[r2SCAN] trigonal Ba2Mg12Sn7 (P-3, No. 147): mean Bader basin volume V_Bader of Ba = 29.7 Å3, mean Bader basin volume V_Bader of Mg = 8.5 Å3, mean Bader basin volume V_Bader of Sn = 56.4 Å3